Simulation summary

Within HSE06 hybrid DFT, interstitial H near the interface of orthorhombic Hf0.5Zr0.5O2(100) on amorphous Al2O3 (1.4 Å into the amorphous Al2O3 from interface 1, bonded to 1 O at charge +1, bonded to 1 Hf + 1 Zr at charge -1) (remark: one site in one model; its depth differs with its charge; this method missed its lab check) is found to have a thermodynamic transition level (+1/-1) with respect to the valence band maximum of orthorhombic Hf0.5Zr0.5O2 of 4.30 eV, an ε(+1/-1) below the CBM of orthorhombic Hf0.5Zr0.5O2 of 1.27 eV, an E_t − E_v (+1/-1), a-Al2O3 of 3.91 eV and an E_C − E_t (+1/-1, a-Al2O3) of 1.52 eV.
Within HSE06 hybrid DFT, a near-interface V_O–H defect in the o-Hf0.5Zr0.5O2(100)/a-SiO2 stack (1.9 Å into the amorphous SiO2 from interface 1) (remark: one site in one model; one charge is only metastable; the passivant doesn't stay bonded at the defect; this method missed its lab check) is found to have a thermodynamic transition level (+1/0) with respect to the valence band maximum of orthorhombic Hf0.5Zr0.5O2 of 5.76 eV.